Calculated properties

hybrid DFT (HSE06) predicts that a Ga vacancy in indium gallium zinc oxide (InGaZnO₄) (P2/m, monoclinic) (Ga and Zn ordered in rows, charge -2, spin 1/2, about Cs symmetry, nucleus: Zn with 4 O at 1.95 to 2.01 Å, 1.97 Å from the atom with the most spin, mean of 2 alike) (remark: this charge is never the stable one; a lower, rearranged state exists; the state is in doubt; the sign means little, as η is near 1) has a ⁶⁷Zn quadrupolar coupling constant CQ of 11.2 MHz and an EFG asymmetry parameter η of 0.96.
vdW-DF2 gives O₂ on the bare titanium (0001) surface (coverage 0.84 per nm², reacted: split into 2 × O (on Ti), 1 O-O bond opened) (remark: the same calculation in r2SCAN+rVV10 missed its lab check) a reactive adsorption energy E_ads vs. gas-phase adsorbate (more negative = stronger binding) of -12.09 eV.
transition-state theory on ωB97M-V//r2SCAN+rVV10 predicts that the reaction Ru(tmm)(CO)3 → Ru(tmm)(CO)2* + CO (Ru(tmm)(CO)3 = tricarbonyl(trimethylenemethane)ruthenium) at a full inhibitor layer of methanesulfonic acid (bound by MeSO3H + OH* → CH3SO3* + H2O; 0.7 per nm²) on methylated amorphous SiO₂ with 2.8 × 10¹⁴ Si-CH₃/cm² and 1.4 × 10¹⁴ OH/cm² (SiOCH model) (A = 1.45 nm², P = 10 Pa) (remark: not checked against measurements; one patch of a glass that a learned potential made; the slab may have a lower form; with estimated vibrations) has an Arrhenius activation energy of the reaction from the adsorbed state at 250 °C of 1.56 eV, a common logarithm of the forward reaction rate coefficient (per second, from the adsorbed state) at 250 °C of -1.9, a log10(k_rev/s⁻¹) at 250 °C of 9.5, an Arrhenius-form activation energy for release of the gaseous product from the surface at 250 °C of 0.21 eV, a common logarithm of k_des in s⁻¹ for the volatile product at 250 °C of 12.0 and a log10 γ (γ = reaction probability per collision) at 250 °C of -15.5.
RPBE predicts that a Co-on-Al substitution in zirconium trialuminide (Al₃Zr) (I4/mmm, tetragonal) (Al on 4c sites, Al3Zr prototype (D0_23)) has a local magnetic moment of the Co defect atom, positive when parallel to the cell's total moment of 1.17 μB.
r2SCAN with HSE06 band edges predicts that an Ag interstitial defect in wurtzite aluminium nitride (P6₃mc, hexagonal) (remark: a lower state may be missing; less sure for a partly filled d or f shell; an unsure finite-size correction; the host's gap may be too narrow) has a (2+/+) double donor level above the valence band of 0.62 eV and a (2+/+) double donor level below the conduction band of 4.97 eV.
rev-vdW-DF2 predicts that stepped Ir(211) with one top-plane Ir atom replaced by Cl (structural relaxation displaces chlorine from the site) has a h_Cl above the clean-surface top atomic plane of 1.49 angstrom, a Cl displacement from the ideal lattice site of 2.28 angstrom, a closest chlorine–iridium contact distance of 2.35 angstrom, a Bader effective charge of Cl of -0.33 e and a largest shift in a host atom's position of 0.12 angstrom.
ωB97M-V//ωB97X-D3(BJ) gives gaseous AlH2F (name: fluorodihydridoaluminium) an IE_v of 11.64 eV and an adiabatic IE of 11.03 eV.
DFT (PBEsol) gives elemental tantalum (Ta) (Im3̄m, cubic) (under equibiaxial tensile strain in the (110) plane, relaxed along the normal) (remark: not checked against measurements; in r2SCAN an instability sets in before the peak) a biaxial σ_ideal (true stress, first peak) of 16.2 GPa and a biaxial engineering strain ε_peak corresponding to the peak stress of 12 %.
DFT (r2SCAN) gives an O atom (bonded to 3 In and 1 Zn; 2.78 Å from the defect) at an O vacancy holding one H (charge +1; as H on metal; the missing O was bonded to 4 In and 1 Zn; nearest metals Zn at 1.9 Å, In at 2.4 Å, In at 2.6 Å, In at 2.8 Å and In at 2.8 Å) in non-crystalline In-Zn oxide of metal composition In:Zn = 5:1 (remark: such values missed their lab check; a learned potential made the glass) a NQCC C_Q for ¹⁷O of 1.33 MHz and an EFG asymmetry parameter η of 0.09.
HSE06-D3(BJ)//r2SCAN+rVV10 gives the etch step (*Si)SnF3 + HF(g) → *SiH + SnF4(g) (HF breaking the last Sn-Si back bond; once the site has reacted with 2 F2; Sn in place of the reacting Si atom) on (2×1) Si(100) with one fluorine atom chemisorbed on each atom of the surface dimers (supercell cross-section 1.18 nm²) (remark: not checked against measurements; may include the relief of strain in an etched pit) an energy of reaction for infinitely separated reactants and products of 0.78 eV, an energy of reaction from infinitely separated reactants to surface-bound products prior to desorption of 0.50 eV and a desorption energy E_des of the volatile product of 0.27 eV.
r2SCAN+rVV10 predicts that a Cl atom (bonded to Al) of gaseous chlorodimethylaluminium (AlMe2Cl) (free molecule) has a bond distance R(Cl–Al) of 2.11 angstrom.
r2SCAN+rVV10 gives a free-standing (100) slab of nonpolar orthorhombic (Pbcn) ZrO₂ with 6 cation layers (clean surfaces, biaxial strain ε = +3%, indices of the 5.0 × 5.6 × 5.2 Å bulk cell) (remark: not checked against measurements; the Pbcn crystal isn't quite a minimum) an in-plane surface stress τ in the direction of the 5.34 Å cell vector (positive in tension) of -4.05 N/m, a surface stress perpendicular to the 5.34 Å cell edge (tensile positive) of -1.07 N/m and a magnitude of the surface shear stress along the 5.34 Å cell edge of 0.00 N/m.
harmonic transition-state theory on r2SCAN+rVV10//rev-vdW-DF2 gives the Langmuir–Hinshelwood step cyclo[C(C(C)(CH₃))CHCHC(C)CHCH](a) + O(a) → cyclo[C(C(C)(CH₃))CHCC(C)CHCH](a) + OH(a) over Ru(101̄1) (remark: the same calculation in rev-vdW-DF2 missed its lab check on barriers) a common logarithm of the rate constant of the forward reaction in s⁻¹ per site, at 200 °C and unit coverages of -3.8, a common logarithm of the rate constant of the forward reaction in s⁻¹ per site, at 300 °C and unit coverages of -0.8, a common logarithm of the rate constant of the forward reaction in s⁻¹ per site, at 400 °C and unit coverages of 1.3 and a log10(k_rev/s⁻¹) at 300 °C, per site at unit coverages of 4.1.
HSE06 (relaxed in HSE06) gives F on O's site in amorphous In-Ga-Zn oxide (In:Ga:Zn = 3:2:1) (at an O site originally bonded to Ga at 1.86 Å, Ga at 1.95 Å, In at 2.15 Å, Fermi level at the conduction band minimum, against ½F2 and ½O2) (remark: a learned potential made the glass; not checked against measurements; one site in one model; includes a lasting rearrangement of the glass) a formation energy of the defect in the +1 charge state of -0.97 eV.
ωB97M-V//ωB97X-D3(BJ) gives the gas-phase dissociation WPhF5⁻ → WPhF4 + F⁻ (remark: not checked against measurements) a D(0 K) of 3.89 eV.
PBEsol (partly with r2SCAN force constants) + T-matrix and Boltzmann transport gives Ni on Si's site in 3C-SiC (F-43m) (charge +2, no free-carrier scattering, 1e20 defects/cm³) (remark: the same calculation in r2SCAN missed its lab check on dopants that give free carriers; the defect's scattering is probably a little low; may not be converged in the phonon mesh; from a small supercell, whose images affect the defect strongly) a lattice thermal conductivity (T = 300 K, boundary mean free path Λb = 20 nm) of 28.5 W/(m K), a lattice thermal conductivity (T = 300 K, boundary mean free path Λb = 100 nm) of 61.2 W/(m K) and a lattice thermal conductivity (T = 300 K, boundary mean free path Λb = 1000 nm) of 110 W/(m K).
CCSD(T)//ωB97X-D3(BJ) gives the gas-phase dissociative electron attachment e⁻ + RuF4 → RuF3⁻ + F (remark: not checked against measurements) an Eth (thermochemical, 0 K) of 0.39 eV.
ωB97M-V without VV10//ωB97X-D3(BJ) gives gaseous MoCp(allyl)(CO) (name: (allyl)(carbonyl)(cyclopentadienyl)molybdenum) (remark: not checked against measurements; a ground state's spin is unsure) an isotropic static electronic polarizability of 21.1 Å³.
PBEsol (partly with r2SCAN force constants) + T-matrix and Boltzmann transport gives Se on As's site in zinc-blende GaAs (F-43m) (charge +1, no free-carrier scattering) (remark: the same calculation in r2SCAN missed its lab check on dopants that give free carriers; the defect's scattering is probably a little low) a defect concentration nd that lowers κL by 10% at 300 K of 1.1e+20 cm⁻³.
RPBE on r2SCAN+rVV10 geometries predicts that one Au atom on free-standing graphene with a single C vacancy whose 3 rim atoms are replaced by N (remark: not checked against measurements) has a permeation barrier across the sheet, referenced to the landing site of 3.43 eV.
DFT (r2SCAN) gives an O atom (bonded to 2 In and 1 Ga; to 1 In, 1 Ga and 1 Zn without the defect; 3.09 Å from the defect) at interstitial H (charge -1; as a hydroxyl; nearest metals Zn at 2.5 Å, In at 2.7 Å, In at 2.8 Å, Ga at 2.9 Å and Zn at 2.9 Å) in amorphous indium gallium zinc oxide with an atomic ratio of In:Ga:Zn = 2:2:1 (remark: not checked against measurements; a learned potential made the glass; it may ionize in a larger cell; metals trap two of the electrons, and in HSE06 such forms are almost never as stable as charge +1; includes a lasting rearrangement of the glass; without the cell's charged background, about 0.2 eV higher per unit of positive charge; with the core hole its sign may differ) an initial-state O 1s core-level shift (CLS) from the mean O binding energy in the defect-free film of -0.52 eV and an O 1s binding energy shift in the initial-state approximation, relative to the same atom without the defect of 0.19 eV.
rev-vdW-DF2 predicts that solid Al(C8H19N2)Cl2 (C8H19N2 has SMILES CN(C)CC[N-]C(C)(C)C) (crystalline molecular solid of P21 symmetry, 2 formula units per primitive unit cell) has a D_calc of 1.299 g/cc and a unique-axis cell parameter of 9.136 angstrom.
HSE06 on r2SCAN geometries gives Sn-substituted GaN (P63mc, Ga-site dopant fraction 6.25%, dopant concentration 2.7×10²¹ cm⁻³) (neutral dopants in a periodic supercell, undoped r2SCAN lattice parameters, without SOC) (remark: this method missed its lab check) a calculated energy gap change of the dopant-free host with an equal number of excess electrons in a homogeneous neutralizing background of -0.260 eV, a shift of the absorption edge to higher energy in the dopant-free host with the same number of extra electrons in jellium of 2.071 eV, an optical effective mass of the undoped host with the same number of electrons added in a jellium background of 0.590 mₑ and a bare free-carrier plasmon energy of the impurity-free host with the same number of added electrons in jellium of 2.53 eV.
optB88-vdW on rev-vdW-DF2 geometries predicts that an ordered monolayer of the phosphonic acid C11H25O4P (R-PO(OH)2 → RPO3H* + ½ H2, R = 11-hydroxyundecyl) on clean W(110) (remark: not checked against measurements; a small difference, which magnifies errors) has a reaction energy per additional molecule as coverage goes from 3.54 to 4.04 nm⁻² (negative if favourable) of -3.9 eV and a reaction energy per additional molecule as coverage goes from 4.04 to 4.72 nm⁻² (negative if favourable) of -5.3 eV.
ωB97M-V//ωB97X-D3(BJ) gives the Ru(PF₃)₂⁻ + PF₃ dissociation channel of gas-phase Ru(PF₃)₃⁻ (remark: not checked against measurements) a D(0 K) of 2.18 eV.
transition-state theory on r2SCAN+rVV10 gives the reaction O-H* + Hf(NMe2)4 → O-Hf(NMe2)3* + HNMe2 (Hf(NMe2)4 = tetrakis(dimethylamido)hafnium) at a full inhibitor layer of (dimethylamino)trimethylsilane (bound by SiMe3(NMe2) + H* → SiC3H9* + C2H7N; 2.5 per nm²) on amorphous HfO₂ with 6.7 OH per 100 Å² of surface (A = 1.19 nm², P = 10 Pa) (remark: not checked against measurements; one patch of a glass that a learned potential made; the top may be a constrained point on the way into the layer; with estimated vibrations) an Arrhenius activation energy of the reaction from the adsorbed state at 250 °C of 1.59 eV, a log10 of the frequency factor for reaction of the adsorbed molecule in s⁻¹ at 250 °C of 9.8, a common logarithm of the forward reaction rate coefficient (per second, from the adsorbed state) at 250 °C of -5.5 and a log10 γ (γ = reaction probability per collision) at 250 °C of -16.7.
r2SCAN on r2SCAN+rVV10 geometries predicts that a Ru atom (in C8H10O2Ru; bonded to 6 C, and to N of the surface) of the adsorbed product of the step Ru(dmbd)(CO)3 → Ru(dmbd)(CO)2* + CO (dmbd = 2,3-dimethylbutadiene) on β-Si₃N₄(0001) surface with 6.0 NH₂ and 6.0 NH groups per nm² (θ = 0.67 nm⁻²) (remark: the product may have lower forms) has a ground-state partial charge on Ru from Bader analysis of 0.76 e, an atoms-in-molecules (AIM) charge on Ru with the core vacancy present and its charge counted of 0.42 e and a gain in QTAIM electron population of the adsorbate due to the core hole (exaggerates the charge transfer) of 0.17.
transition-state theory on r2SCAN+rVV10 predicts that the reaction O-H* + AlMe2(OiPr) → O-AlMe(OiPr)* + CH4 (AlMe2(OiPr) = isopropoxodimethylaluminium) at a full inhibitor layer of acetic acid (bound by AcOH + OH* → C2H3O2* + H2O; 5.4 per nm²), less one molecule per cell, on amorphous Al₂O₃ with 7.2 OH per 100 Å² of surface (A = 1.11 nm², P = 10 Pa) (remark: not checked against measurements; one patch of a glass that a learned potential made; the reference layer relaxed to a lower form; the slab has a lower form; with estimated vibrations) has an Arrhenius activation energy of the reaction from the adsorbed state at 250 °C of 1.58 eV, a log10 of the frequency factor for reaction of the adsorbed molecule in s⁻¹ at 250 °C of 13.6, a common logarithm of the forward reaction rate coefficient (per second, from the adsorbed state) at 250 °C of -1.7, a log10(k_rev/s⁻¹) at 250 °C of 7.2 and a log10 γ (γ = reaction probability per collision) at 250 °C of -7.3.
DFT-LDA predicts that wurtzite AlN with 8.33% Ga on the cation sublattice (fully relaxed, one Al₄₄Ga₄N₄₈ SQS, lowest unconstrained polarization switching pathway found for 48 f.u.) (remark: not checked against measurements) has an energy barrier to polarisation reversal, ΔEb of 95.9 meV per formula unit.
harmonic transition-state theory on RPBE//rev-vdW-DF2 predicts that the reaction NiCp(NO)* + H* → Ni(NO)* + CpH* on Ni/Si-terminated NiSi(111) (remark: the path may rise further; a lower path, on which other bonds change too, may exist; only an estimate, as no saddle converged; further bonds break past the saddle) has a common logarithm of the rate constant of the forward reaction in s⁻¹ per site, at 200 °C and unit coverages of -5.4, a common logarithm of the rate constant of the forward reaction in s⁻¹ per site, at 300 °C and unit coverages of -2.2, a common logarithm of the rate constant of the forward reaction in s⁻¹ per site, at 400 °C and unit coverages of 0.2 and a log10(k_rev/s⁻¹) at 300 °C, per site at unit coverages of -2.8.
RPBE + dilute-defect thermodynamics gives an Al-on-Mo antisite defect in Al₈Mo₃ (C2/m, monoclinic) (Wyckoff multiplicity 2, site symmetry 2/m, β = 101°) (remark: not checked against measurements) an effective formation energy at 300 °C in the stoichiometric crystal of 2.88 eV, an effective defect formation energy E_f,eff from the local Arrhenius slope of concentration at 300 °C, off-stoichiometric with 0.2 at.% excess Al of 1.01 eV and an effective defect formation energy E_f,eff from the local Arrhenius slope of concentration at 300 °C, off-stoichiometric with 0.2 at.% excess Mo of 4.48 eV.
scalar-relativistic r2SCAN predicts that an isolated system of one neutral beryllium atom and one neutral lanthanum atom (minimum-energy electronic state among those found) has a highest occupied one-electron energy level at an internuclear separation of 0.125 Å of -2.36 eV, a highest occupied one-electron energy level at an internuclear separation of 0.15 Å of -2.62 eV, a highest occupied one-electron energy level at an internuclear separation of 0.2 Å of -2.61 eV, a highest occupied one-electron energy level at an internuclear separation of 0.25 Å of -2.65 eV, a highest occupied one-electron energy level at an internuclear separation of 0.3 Å of -2.76 eV and a highest occupied one-electron energy level at an internuclear separation of 0.35 Å of -2.89 eV.